Relaxed structures from a DFT study of B on O's site in Ta2O5 (C2/c)

They can include metastable forms and reference structures, such as a clean host or a free molecule. Learned potentials proposed many of the starting structures, and made any amorphous part.

A periodic cell (BO49Ta20, charge +2, net moment 1 μB), relaxed in HSE06 with forces of up to 0.49 eV/Å left:
70
Lattice="6.4114 -7.3006 0.0282 -7.7548 -2.4335 5.341 -5.068 -7.3006 -5.3974" pbc="T T T"
Ta -0.777 -13.401 -4.154
O -5.408 -6.807 -4.104
Ta -3.691 -11.006 -3.998
Ta -3.655 -6.134 -3.96
O -1.781 -14.951 -3.38
O -1.743 -10.053 -3.408
O -4.266 -9.507 -2.854
O 2.086 -11.992 -2.721
O -0.773 -12.434 -2.597
O -7.185 -9.998 -2.604
O -0.774 -7.559 -2.572
O -3.265 -6.998 -2.051
O -3.234 -11.815 -2.035
O 3.129 -9.395 -2.039
Ta -1.429 -10.812 -1.666
Ta -7.826 -8.473 -1.51
O 0.336 -10.196 -1.45
O -6.051 -7.794 -1.414
Ta -1.454 -6.12 -1.422
Ta -4.241 -13.351 -1.257
O -6.032 -12.671 -1.347
Ta 2.161 -10.875 -1.285
Ta -4.296 -8.523 -1.31
O 0.308 -5.41 -1.311
Ta 2.074 -6.136 -1.208
O -2.388 -14.21 -0.683
O -8.835 -11.808 -0.715
O -2.427 -9.445 -0.673
O 3.95 -6.978 -0.668
O -2.628 -4.624 -0.651
O -4.947 -9.983 -0.173
O -4.9 -14.799 -0.08
O 1.442 -7.609 -0.109
O 1.463 -2.703 -0.121
O -7.855 -14.335 0.089
O -0.929 -11.949 0.076
O -7.831 -9.411 0.087
O -1.439 -7.068 0.134
B -6.026 -4.823 0.135
O -1.497 -2.238 0.061
O -3.783 -12.428 0.627
O -10.345 -10.059 0.631
O -3.954 -7.609 0.596
O 2.445 -5.23 0.692
O -3.999 -2.815 0.665
Ta -8.46 -10.883 1.156
Ta -2.163 -3.669 1.245
O -6.707 -11.631 1.276
Ta -2.092 -8.543 1.257
Ta -8.527 -6.196 1.262
O -0.378 -4.38 1.303
Ta -4.936 -10.931 1.39
O -0.333 -9.239 1.383
O -6.741 -6.876 1.384
Ta 1.436 -8.541 1.485
Ta -4.92 -6.246 1.589
O -3.117 -10.059 2.002
O -9.534 -7.624 2.012
O -3.161 -5.227 2
O -5.609 -9.467 2.525
O -5.614 -4.602 2.549
O 0.799 -7.039 2.595
O -8.505 -5.092 2.724
O -2.165 -7.542 2.795
O -4.695 -6.95 3.425
O -4.602 -2.085 3.357
Ta -2.743 -10.927 3.921
Ta -2.725 -6.046 3.957
O -0.992 -10.24 4.054
Ta -5.621 -3.643 4.101

A periodic cell (BO49Ta20, charge +1), relaxed in HSE06 with forces of up to 0.55 eV/Å left:
70
Lattice="6.4114 -7.3006 0.0282 -7.7548 -2.4335 5.341 -5.068 -7.3006 -5.3974" pbc="T T T"
Ta -0.771 -13.412 -4.161
O -5.41 -6.807 -4.085
Ta -3.619 -10.996 -3.925
Ta -3.649 -6.124 -3.944
O -1.782 -14.95 -3.382
O -1.734 -10.077 -3.378
O -4.262 -9.49 -2.843
O 2.061 -12.018 -2.664
O -0.756 -12.412 -2.608
O -7.216 -10.01 -2.632
O -0.779 -7.49 -2.603
O 3.13 -9.392 -2.055
O -3.226 -11.836 -2.031
O -3.25 -7.004 -2.018
O 0.422 -9.801 -1.815
Ta -1.145 -10.826 -1.539
Ta -7.815 -8.521 -1.482
O -6.025 -12.689 -1.37
O -6.034 -7.842 -1.388
Ta -1.485 -6.084 -1.395
Ta -4.218 -13.328 -1.275
Ta -4.262 -8.553 -1.276
O 0.307 -5.399 -1.315
Ta 1.977 -10.87 -1.244
Ta 2.058 -6.124 -1.197
O -2.401 -14.243 -0.686
O -8.846 -11.827 -0.721
O -2.346 -9.448 -0.664
O 3.949 -6.978 -0.662
O -2.597 -4.593 -0.655
O -4.907 -14.796 -0.054
O -4.872 -9.987 -0.14
O 1.448 -7.595 -0.09
B -6.102 -4.738 -0.082
O 1.493 -2.719 -0.084
O -7.851 -14.349 0.077
O -1.047 -12.017 0.127
O -7.854 -9.455 0.08
O -1.528 -2.225 0.082
O -1.429 -7.046 0.152
O -3.792 -12.453 0.642
O -10.347 -10.069 0.647
O -3.954 -7.584 0.626
O -4.062 -2.845 0.637
O 2.458 -5.236 0.687
O -6.691 -11.61 1.135
Ta -8.49 -10.945 1.226
Ta -2.132 -3.706 1.22
Ta -2.081 -8.553 1.252
O -6.741 -6.859 1.348
Ta -8.576 -6.19 1.267
O -0.347 -4.353 1.337
Ta -4.959 -10.95 1.436
O -0.323 -9.253 1.353
Ta 1.45 -8.539 1.502
Ta -4.987 -6.239 1.581
O -3.102 -10.059 2.015
O -9.568 -7.623 2.019
O -3.176 -5.232 1.987
O -5.628 -9.465 2.534
O 0.781 -7.059 2.599
O -5.636 -4.626 2.561
O -8.503 -5.126 2.744
O -2.153 -7.546 2.79
O -4.674 -6.966 3.398
O -4.618 -2.105 3.356
Ta -2.787 -10.949 3.919
Ta -2.721 -6.045 3.947
O -1.009 -10.291 4.065
Ta -5.63 -3.667 4.125

A periodic cell (BO49Ta20, charge -1, net moment 2 μB), relaxed in HSE06 with forces of up to 0.41 eV/Å left:
70
Lattice="6.4114 -7.3006 0.0282 -7.7548 -2.4335 5.341 -5.068 -7.3006 -5.3974" pbc="T T T"
Ta -0.771 -13.424 -4.193
O -5.416 -6.822 -4.091
Ta -3.595 -10.982 -3.912
Ta -3.669 -6.079 -3.9
O -1.774 -14.94 -3.376
O -1.725 -10.08 -3.375
O -4.243 -9.497 -2.812
O 2.075 -12.023 -2.677
O -0.774 -12.414 -2.645
O -7.186 -9.99 -2.618
O -0.762 -7.514 -2.597
O -3.241 -11.849 -2.027
O 3.151 -9.404 -2.047
O -3.242 -7.016 -2.006
O 0.43 -9.85 -1.742
Ta -1.154 -10.862 -1.526
Ta -7.832 -8.514 -1.484
O -6.056 -12.709 -1.379
O -6.038 -7.849 -1.38
Ta -1.479 -6.083 -1.396
Ta -4.255 -13.326 -1.254
Ta 2.096 -6.044 -1.27
O 0.312 -5.388 -1.331
Ta -4.271 -8.565 -1.222
Ta 1.874 -11.021 -1.084
O -2.422 -14.262 -0.683
O -8.849 -11.825 -0.717
O -2.343 -9.466 -0.665
O 3.95 -6.975 -0.677
O -2.539 -4.596 -0.631
O -4.923 -14.815 -0.063
O -4.881 -10.009 -0.11
O 1.469 -7.534 -0.089
B -6.176 -4.782 -0.098
O 1.488 -2.695 -0.068
O -7.848 -14.35 0.066
O -1.156 -12.038 0.11
O -7.85 -9.453 0.08
O -1.401 -7.056 0.142
O -1.48 -2.201 0.095
O -3.842 -12.478 0.644
O -3.911 -7.607 0.609
O -10.347 -10.067 0.655
O 2.464 -5.212 0.671
O -4 -2.779 0.668
O -6.716 -11.629 1.165
Ta -8.514 -10.936 1.216
Ta -2.107 -8.551 1.239
Ta -2.095 -3.678 1.225
O -0.317 -9.237 1.334
Ta -8.523 -6.226 1.262
O -0.321 -4.347 1.346
O -6.771 -6.858 1.35
Ta -4.958 -6.024 1.372
Ta -4.97 -11.017 1.476
Ta 1.444 -8.502 1.462
O -3.106 -10.065 2.004
O -9.559 -7.658 2.018
O -3.108 -5.181 1.998
O -5.637 -9.486 2.535
O 0.789 -7.051 2.609
O -5.61 -4.61 2.59
O -8.495 -5.138 2.746
O -2.124 -7.552 2.78
O -4.627 -6.966 3.364
O -4.614 -2.09 3.363
Ta -2.826 -10.99 3.887
Ta -2.788 -6.064 3.913
O -1.025 -10.287 4.031
Ta -5.654 -3.626 4.133

A periodic cell (BO49Ta20, charge -2, net moment 1 μB), relaxed in HSE06 with forces of up to 0.23 eV/Å left:
70
Lattice="6.4114 -7.3006 0.0282 -7.7548 -2.4335 5.341 -5.068 -7.3006 -5.3974" pbc="T T T"
Ta -0.774 -13.436 -4.21
O -5.426 -6.849 -4.123
Ta -3.592 -10.988 -3.905
Ta -3.698 -6.051 -3.882
O -1.778 -14.945 -3.382
O -1.727 -10.089 -3.38
O -4.242 -9.504 -2.808
O -0.794 -12.427 -2.673
O 2.067 -12.038 -2.709
O -7.192 -10.002 -2.621
O -0.76 -7.529 -2.592
O 3.168 -9.388 -2.069
O -3.249 -11.86 -2.028
O -3.243 -7.023 -2.016
O 0.443 -9.9 -1.759
Ta -1.152 -10.898 -1.51
Ta -7.846 -8.524 -1.49
O -6.069 -12.716 -1.391
O -6.048 -7.873 -1.399
Ta -1.487 -6.082 -1.411
Ta -4.274 -13.343 -1.254
Ta 2.093 -6.038 -1.286
O 0.304 -5.384 -1.349
Ta -4.277 -8.567 -1.217
Ta 1.807 -11.079 -1.011
O -2.438 -14.282 -0.692
O -8.852 -11.832 -0.722
O -2.337 -9.468 -0.67
O 3.937 -6.98 -0.692
O -2.552 -4.607 -0.629
O -4.933 -14.824 -0.085
O -4.878 -10.011 -0.11
O 1.458 -7.532 -0.104
B -6.194 -4.78 -0.11
O 1.481 -2.697 -0.062
O -7.853 -14.357 0.052
O -1.206 -12.069 0.106
O -7.85 -9.458 0.077
O -1.395 -7.051 0.129
O -1.47 -2.198 0.089
O -3.859 -12.488 0.639
O -3.9 -7.607 0.594
O -10.342 -10.081 0.653
O 2.454 -5.217 0.658
O -3.981 -2.749 0.683
O -6.729 -11.628 1.154
Ta -8.539 -10.94 1.213
Ta -2.12 -8.547 1.221
Ta -8.519 -6.225 1.248
Ta -2.1 -3.673 1.212
O -0.323 -9.227 1.328
O -6.769 -6.849 1.331
Ta -4.973 -5.963 1.308
O -0.324 -4.344 1.341
Ta 1.438 -8.503 1.447
Ta -4.984 -11.033 1.479
O -3.105 -10.063 1.991
O -9.552 -7.671 2.004
O -3.11 -5.175 1.989
O -5.647 -9.486 2.523
O 0.788 -7.046 2.595
O -5.619 -4.616 2.607
O -2.124 -7.552 2.768
O -8.497 -5.154 2.751
O -4.623 -6.976 3.361
O -4.621 -2.089 3.363
Ta -2.838 -11 3.869
Ta -2.81 -6.07 3.897
O -1.032 -10.287 4.012
Ta -5.667 -3.623 4.138

A periodic cell (BO49Ta20, charge -3), relaxed in HSE06 with forces of up to 0.28 eV/Å left:
70
Lattice="6.4114 -7.3006 0.0282 -7.7548 -2.4335 5.341 -5.068 -7.3006 -5.3974" pbc="T T T"
Ta -0.76 -13.429 -4.209
O -5.421 -6.859 -4.104
Ta -3.594 -10.978 -3.892
Ta -3.695 -6.049 -3.864
O -1.779 -14.933 -3.375
O -1.715 -10.086 -3.377
O -4.225 -9.492 -2.797
O -0.785 -12.425 -2.664
O 2.058 -12.049 -2.687
O -7.176 -9.979 -2.631
O -0.729 -7.529 -2.594
O 3.208 -9.354 -2.074
O -3.27 -11.863 -2.029
O -3.215 -7.026 -2.017
O 0.449 -9.907 -1.647
Ta -1.135 -10.9 -1.498
Ta -7.843 -8.516 -1.487
O -6.07 -12.719 -1.378
O -6.045 -7.862 -1.397
Ta -1.467 -6.075 -1.416
O 0.322 -5.37 -1.352
Ta 2.108 -6.025 -1.279
Ta -4.286 -13.336 -1.24
Ta -4.277 -8.552 -1.192
Ta 1.814 -11.169 -0.931
O -2.44 -14.287 -0.684
O -8.84 -11.833 -0.715
O -2.336 -9.454 -0.662
O 3.95 -6.972 -0.68
O -2.493 -4.589 -0.657
O -4.936 -14.832 -0.072
O -4.878 -10.002 -0.102
O 1.461 -7.512 -0.095
B -6.252 -4.827 -0.065
O 1.487 -2.69 -0.057
O -7.828 -14.354 0.075
O -1.29 -12.042 0.114
O -7.832 -9.467 0.068
O -1.371 -7.036 0.132
O -1.454 -2.183 0.092
O -3.892 -12.49 0.646
O -3.881 -7.594 0.579
O -10.325 -10.08 0.66
O 2.46 -5.207 0.673
O -3.964 -2.721 0.677
O -6.724 -11.63 1.195
Ta -8.538 -10.941 1.214
Ta -2.12 -8.535 1.205
Ta -4.973 -5.872 1.227
Ta -2.111 -3.67 1.213
O -0.32 -9.214 1.333
O -6.789 -6.866 1.307
Ta -8.503 -6.232 1.256
O -0.322 -4.326 1.343
Ta -4.976 -11.035 1.496
Ta 1.44 -8.491 1.451
O -3.086 -10.049 1.988
O -9.557 -7.678 2.002
O -3.06 -5.159 2.027
O -5.631 -9.468 2.529
O 0.786 -7.049 2.609
O -5.604 -4.596 2.603
O -2.118 -7.554 2.772
O -8.475 -5.15 2.765
O -4.601 -6.972 3.408
O -4.607 -2.088 3.364
Ta -2.817 -10.997 3.867
Ta -2.824 -6.088 3.889
O -1.009 -10.269 4.014
Ta -5.652 -3.624 4.141

A periodic cell (BO49Ta20, net moment 1 μB), relaxed in HSE06 with forces of up to 0.47 eV/Å left:
70
Lattice="6.4114 -7.3006 0.0282 -7.7548 -2.4335 5.341 -5.068 -7.3006 -5.3974" pbc="T T T"
Ta -0.769 -13.416 -4.18
O -5.411 -6.812 -4.076
Ta -3.603 -10.993 -3.925
Ta -3.644 -6.121 -3.931
O -1.776 -14.942 -3.373
O -1.725 -10.078 -3.373
O -4.254 -9.493 -2.832
O -0.763 -12.411 -2.622
O 2.058 -12.027 -2.64
O -7.195 -9.988 -2.622
O -0.773 -7.497 -2.603
O -3.234 -11.839 -2.026
O 3.122 -9.399 -2.042
O -3.248 -7.013 -2.008
O 0.422 -9.8 -1.767
Ta -1.145 -10.844 -1.532
Ta -7.82 -8.509 -1.479
O -6.041 -12.701 -1.37
O -6.033 -7.836 -1.375
Ta -1.481 -6.081 -1.392
Ta -4.236 -13.317 -1.257
Ta -4.262 -8.56 -1.259
O 0.306 -5.393 -1.31
Ta 1.952 -10.905 -1.197
Ta 2.081 -6.072 -1.246
O -2.416 -14.249 -0.676
O -8.849 -11.825 -0.718
O -2.347 -9.463 -0.663
O 3.954 -6.975 -0.667
O -2.574 -4.594 -0.638
O -4.883 -9.988 -0.125
O 1.469 -7.558 -0.083
B -6.133 -4.801 -0.114
O 1.495 -2.708 -0.082
O -4.921 -14.806 -0.048
O -7.845 -14.347 0.08
O -1.078 -12.037 0.121
O -7.857 -9.454 0.081
O -1.414 -7.058 0.145
O -1.506 -2.213 0.086
O -3.836 -12.46 0.644
O -10.352 -10.07 0.648
O -3.923 -7.585 0.614
O 2.462 -5.223 0.686
O -4.034 -2.814 0.651
O -6.701 -11.62 1.155
Ta -8.494 -10.942 1.223
Ta -2.082 -8.558 1.247
Ta -2.114 -3.694 1.233
O -0.315 -9.251 1.342
Ta -8.539 -6.226 1.275
O -0.33 -4.346 1.341
Ta -4.955 -10.984 1.446
O -6.8 -6.873 1.397
Ta 1.451 -8.51 1.482
Ta -4.953 -6.152 1.469
O -3.11 -10.058 2.008
O -9.589 -7.647 2.031
O -3.11 -5.202 2.01
O -5.635 -9.48 2.537
O 0.786 -7.058 2.616
O -5.625 -4.617 2.55
O -8.514 -5.118 2.745
O -2.13 -7.557 2.788
O -4.638 -6.972 3.398
O -4.612 -2.102 3.362
Ta -2.793 -10.967 3.906
Ta -2.759 -6.06 3.927
O -1.008 -10.285 4.05
Ta -5.632 -3.654 4.112

A periodic cell (BO49Ta20, charge -1), relaxed in HSE06 with forces of up to 0.20 eV/Å left:
70
Lattice="6.4114 -7.3006 0.0282 -7.7548 -2.4335 5.341 -5.068 -7.3006 -5.3974" pbc="T T T"
Ta -0.769 -13.432 -4.192
O -5.416 -6.837 -4.119
Ta -3.595 -10.991 -3.9
Ta -3.688 -6.05 -3.893
O -1.77 -14.943 -3.375
O -1.727 -10.084 -3.367
O -4.248 -9.502 -2.803
O -0.781 -12.417 -2.661
O 2.09 -12.006 -2.732
O -7.201 -10.014 -2.614
O -0.772 -7.517 -2.583
O 3.158 -9.389 -2.059
O -3.228 -11.848 -2.017
O -3.25 -7.009 -2.012
O 0.443 -9.858 -1.784
Ta -1.139 -10.886 -1.504
Ta -7.84 -8.527 -1.477
O -6.051 -12.701 -1.379
O -6.042 -7.873 -1.393
Ta -1.491 -6.086 -1.401
Ta -4.246 -13.341 -1.255
Ta 2.077 -6.052 -1.258
O 0.297 -5.379 -1.334
Ta -4.27 -8.56 -1.228
Ta 1.845 -10.995 -1.085
O -2.417 -14.265 -0.682
O -8.848 -11.83 -0.716
O -2.326 -9.464 -0.655
O 3.938 -6.979 -0.68
O -2.614 -4.625 -0.612
O -4.915 -14.813 -0.087
O -4.863 -9.993 -0.1
O 1.457 -7.543 -0.098
B -6.112 -4.766 -0.144
O 1.487 -2.695 -0.052
O -7.854 -14.356 0.054
O -1.106 -12.072 0.118
O -7.844 -9.45 0.092
O -1.4 -7.051 0.138
O -1.475 -2.218 0.088
O -3.815 -12.47 0.648
O -3.906 -7.572 0.62
O -10.335 -10.075 0.657
O 2.456 -5.216 0.664
O -3.978 -2.747 0.678
O -6.717 -11.616 1.15
Ta -8.533 -10.94 1.225
Ta -2.09 -8.555 1.242
Ta -2.11 -3.677 1.218
O -0.31 -9.235 1.348
Ta -8.533 -6.195 1.26
O -0.331 -4.344 1.346
O -6.728 -6.833 1.38
Ta -4.974 -6.061 1.407
Ta -4.979 -11.008 1.481
Ta 1.456 -8.506 1.464
O -3.101 -10.055 2.008
O -9.535 -7.646 2.011
O -3.154 -5.198 1.986
O -5.647 -9.482 2.535
O 0.798 -7.036 2.596
O -5.63 -4.633 2.616
O -2.122 -7.54 2.775
O -8.499 -5.141 2.756
O -4.64 -6.978 3.343
O -4.617 -2.088 3.372
Ta -2.832 -10.978 3.893
Ta -2.772 -6.054 3.919
O -1.029 -10.287 4.029
Ta -5.661 -3.628 4.148

A periodic cell (BO49Ta20, charge +5), relaxed in DD-RSH-CAM with forces of up to 0.37 eV/Å left:
70
Lattice="6.4114 -7.3006 0.0282 -7.7548 -2.4335 5.341 -5.068 -7.3006 -5.3974" pbc="T T T"
Ta -0.758 -13.397 -4.198
Ta -3.693 -11.007 -4.073
O -5.402 -6.764 -4.065
Ta -3.714 -5.975 -3.797
O -1.815 -14.967 -3.366
O -1.653 -10.067 -3.326
O -4.201 -9.524 -2.906
O 2.033 -11.866 -2.701
O -0.763 -12.47 -2.582
O -7.159 -9.983 -2.592
O -0.75 -7.559 -2.576
O -3.267 -6.968 -2.061
O -3.256 -11.873 -2.036
O 3.182 -9.36 -2.037
Ta -1.58 -11.034 -1.642
Ta -7.761 -8.482 -1.459
Ta -1.395 -6.143 -1.467
O -6.047 -12.734 -1.36
Ta -4.237 -8.562 -1.356
O -6.017 -7.837 -1.391
O 0.341 -5.445 -1.317
Ta -4.294 -13.47 -1.21
Ta 2.334 -10.774 -1.222
Ta 2.083 -6.206 -1.191
O 0.388 -10.662 -0.825
O -2.401 -14.234 -0.689
O -8.845 -11.825 -0.677
O -2.454 -9.409 -0.713
O 3.967 -7.004 -0.65
O -2.65 -4.625 -0.63
O -4.937 -9.994 -0.208
O 1.504 -2.733 -0.207
O -4.911 -14.86 -0.074
O 1.438 -7.66 -0.117
O -7.895 -14.364 0.041
O -7.861 -9.486 0.083
O -1.399 -7.111 0.109
O -1.441 -2.247 0.052
O -1.332 -11.701 0.254
O -3.865 -12.479 0.614
B -0.072 -11.015 0.571
O -3.948 -7.593 0.573
O -3.872 -2.751 0.649
O -10.388 -10.027 0.683
O 2.449 -5.242 0.674
Ta -8.331 -10.982 1.22
O -0.287 -9.6 1.221
Ta -2.049 -8.572 1.179
Ta -8.536 -6.117 1.238
O -6.749 -6.822 1.276
O -5.596 -4.521 1.27
O -0.357 -4.37 1.276
Ta -2.14 -3.667 1.291
O -6.63 -11.654 1.408
Ta -4.846 -10.882 1.358
Ta 1.519 -8.512 1.524
Ta -4.959 -6.315 1.56
O -3.09 -10.071 1.977
O -9.548 -7.58 2.047
O -3.201 -5.194 2.059
O -5.561 -9.445 2.521
O 0.706 -7.161 2.602
O -2.183 -7.573 2.718
O -8.503 -5.114 2.758
O -4.746 -6.888 3.333
O -4.598 -2.184 3.318
Ta -2.667 -10.942 3.942
Ta -2.725 -6.072 3.893
O -7.299 -3.003 3.974
Ta -5.53 -3.471 4.433

A periodic cell (BO49Ta20, charge +4, net moment 1 μB), relaxed in DD-RSH-CAM with forces of up to 0.19 eV/Å left:
70
Lattice="6.4114 -7.3006 0.0282 -7.7548 -2.4335 5.341 -5.068 -7.3006 -5.3974" pbc="T T T"
Ta -0.759 -13.441 -4.121
O -5.396 -6.789 -4.079
Ta -3.485 -10.98 -3.965
Ta -3.656 -6.052 -3.975
O -1.823 -14.954 -3.379
O -1.744 -10.08 -3.406
O -4.266 -9.485 -2.949
O 2.093 -11.923 -2.758
O -7.165 -9.947 -2.704
O -0.795 -12.44 -2.601
O -0.798 -7.549 -2.62
O -3.265 -11.831 -2.056
O 3.115 -9.342 -2.081
O -3.289 -6.976 -2.09
Ta -7.819 -8.489 -1.502
Ta -1.45 -6.094 -1.529
O -6.093 -12.696 -1.386
Ta -1.39 -10.964 -1.446
Ta 2.269 -10.811 -1.355
Ta -4.275 -8.533 -1.408
O -6.058 -7.835 -1.417
O 0.327 -5.483 -1.311
Ta -4.311 -13.303 -1.247
O 0.414 -10.424 -1.239
Ta 2.063 -6.24 -1.134
O -2.494 -14.28 -0.732
O -8.863 -11.845 -0.719
O -2.449 -9.399 -0.727
O 3.985 -6.975 -0.688
O -2.562 -4.541 -0.671
O -4.956 -9.994 -0.248
O 1.486 -2.753 -0.188
O -4.964 -14.816 -0.144
O 1.529 -7.767 -0.133
O -7.879 -9.507 0.025
O -1.572 -2.16 0.012
O -7.849 -14.366 0.092
O -1.462 -11.93 0.094
O -1.507 -7.022 0.061
O -3.977 -12.464 0.615
O -10.391 -10.061 0.558
O -4.024 -7.668 0.554
O 2.472 -5.276 0.658
O -4.188 -3.154 0.808
Ta -2.1 -8.491 1.139
Ta -8.443 -10.966 1.178
O -6.895 -6.891 1.25
Ta -8.632 -6.062 1.164
Ta -1.868 -3.602 1.159
O -6.708 -11.62 1.335
Ta -4.966 -10.835 1.34
O -0.214 -4.377 1.312
O -0.382 -9.188 1.381
Ta 1.347 -8.44 1.613
Ta -5.138 -6.601 1.614
B -4.368 -4.225 1.67
O -3.129 -10.047 1.975
O -9.597 -7.607 1.974
O -3.245 -4.988 1.952
O -5.473 -4.552 2.392
O -5.592 -9.38 2.487
O 0.705 -6.988 2.537
O -2.271 -7.446 2.662
O -8.565 -5.107 2.726
O -4.632 -2.144 3.287
O -4.692 -6.966 3.442
Ta -2.73 -10.853 3.812
O -0.965 -10.274 4.003
Ta -2.78 -6.11 3.979
Ta -5.628 -3.634 4.258

A periodic cell (BO49Ta20, charge +3), relaxed in DD-RSH-CAM with forces of up to 0.18 eV/Å left:
70
Lattice="6.4114 -7.3006 0.0282 -7.7548 -2.4335 5.341 -5.068 -7.3006 -5.3974" pbc="T T T"
Ta -0.743 -13.411 -4.156
O -5.387 -6.78 -4.096
Ta -3.535 -10.971 -3.995
Ta -3.63 -6.075 -3.984
O -1.81 -14.951 -3.387
O -1.757 -10.081 -3.415
O -4.268 -9.488 -2.936
O 2.093 -11.956 -2.773
O -7.229 -10.001 -2.664
O -0.797 -12.445 -2.612
O -0.794 -7.57 -2.614
O -3.266 -11.829 -2.054
O 3.101 -9.391 -2.06
O -3.277 -6.991 -2.09
Ta -1.417 -10.972 -1.463
Ta -7.828 -8.505 -1.492
Ta -1.455 -6.131 -1.495
O -6.068 -12.691 -1.355
Ta -4.272 -8.545 -1.389
O -6.051 -7.863 -1.424
Ta 2.234 -10.874 -1.345
O 0.391 -10.422 -1.279
O 0.32 -5.467 -1.34
Ta -4.28 -13.299 -1.212
Ta 2.072 -6.171 -1.181
O -2.459 -14.27 -0.708
O -8.861 -11.831 -0.735
O -2.444 -9.414 -0.721
O 3.967 -6.995 -0.684
O -2.598 -4.602 -0.655
O -4.935 -10.001 -0.22
O 1.501 -2.738 -0.189
O -4.942 -14.832 -0.148
O 1.497 -7.67 -0.126
O -7.867 -9.495 0.047
O -1.665 -2.258 0.048
O -7.881 -14.366 0.054
O -1.475 -11.914 0.095
O -1.477 -7.065 0.077
O -3.973 -7.648 0.535
O -3.946 -12.48 0.639
O -10.368 -10.059 0.573
O 2.463 -5.248 0.649
O -4.266 -3.038 0.781
Ta -8.448 -10.986 1.181
Ta -2.079 -8.559 1.19
O -6.729 -6.735 1.243
Ta -8.544 -6.087 1.191
B -4.925 -4.18 1.195
O -6.703 -11.626 1.33
O -0.27 -4.362 1.328
Ta -2.009 -3.753 1.256
Ta -4.941 -10.866 1.361
O -0.343 -9.194 1.395
Ta -4.934 -6.394 1.53
Ta 1.383 -8.373 1.594
O -3.122 -10.088 1.994
O -9.557 -7.615 1.969
O -3.12 -5.23 2.003
O -5.536 -4.388 2.385
O -5.586 -9.421 2.508
O 0.713 -6.95 2.554
O -2.225 -7.551 2.726
O -8.558 -5.129 2.748
O -4.647 -2.059 3.341
O -4.7 -6.915 3.376
Ta -2.764 -10.941 3.911
Ta -2.752 -6.082 3.918
O -7.402 -3.026 4.042
Ta -5.607 -3.595 4.219

A periodic cell (BO49Ta20, charge +2, net moment 1 μB), relaxed in DD-RSH-CAM with forces of up to 0.28 eV/Å left:
70
Lattice="6.4114 -7.3006 0.0282 -7.7548 -2.4335 5.341 -5.068 -7.3006 -5.3974" pbc="T T T"
Ta -0.783 -13.396 -4.163
O -5.409 -6.774 -4.101
Ta -3.694 -11.005 -3.988
Ta -3.654 -6.129 -3.957
O -1.781 -14.939 -3.367
O -1.739 -10.042 -3.396
O -4.249 -9.517 -2.831
O 2.108 -11.978 -2.726
O -0.779 -12.418 -2.62
O -7.209 -9.991 -2.631
O -0.79 -7.548 -2.588
O 3.134 -9.402 -2.05
O -3.272 -6.998 -2.055
O -3.228 -11.824 -2.036
Ta -1.433 -10.81 -1.675
Ta -7.831 -8.482 -1.517
O 0.337 -10.218 -1.45
O -6.053 -7.832 -1.421
Ta -1.46 -6.123 -1.435
O -6.029 -12.704 -1.341
Ta 2.169 -10.865 -1.295
Ta -4.294 -8.523 -1.301
O 0.305 -5.447 -1.306
Ta -4.232 -13.358 -1.242
Ta 2.074 -6.141 -1.203
O -2.387 -14.221 -0.672
O -8.831 -11.816 -0.703
O -2.421 -9.45 -0.67
O 3.953 -6.988 -0.658
O -2.626 -4.618 -0.652
O -4.925 -9.973 -0.158
O -4.888 -14.798 -0.069
O 1.457 -7.603 -0.091
O 1.481 -2.692 -0.091
O -1.513 -2.241 0.04
O -7.87 -14.347 0.064
O -0.927 -11.975 0.06
O -7.843 -9.425 0.069
O -1.466 -7.072 0.114
B -6.047 -4.852 0.121
O -3.782 -12.425 0.62
O -10.342 -10.048 0.629
O -3.965 -7.602 0.592
O 2.443 -5.225 0.685
O -4.002 -2.807 0.653
Ta -8.458 -10.88 1.155
Ta -2.093 -8.532 1.25
Ta -2.171 -3.664 1.228
O -6.7 -11.592 1.283
Ta -8.529 -6.204 1.269
O -0.38 -4.346 1.301
Ta -4.925 -10.921 1.397
O -0.335 -9.203 1.386
O -6.755 -6.867 1.407
Ta 1.441 -8.537 1.493
Ta -4.918 -6.239 1.597
O -3.11 -10.05 2.003
O -9.534 -7.622 2.021
O -3.164 -5.215 2.005
O -5.59 -9.476 2.543
O 0.82 -7.045 2.616
O -5.607 -4.613 2.583
O -8.519 -5.085 2.711
O -2.183 -7.527 2.773
O -4.602 -2.096 3.347
O -4.705 -6.961 3.414
Ta -2.74 -10.927 3.914
Ta -2.723 -6.047 3.949
O -0.988 -10.27 4.061
Ta -5.613 -3.65 4.113
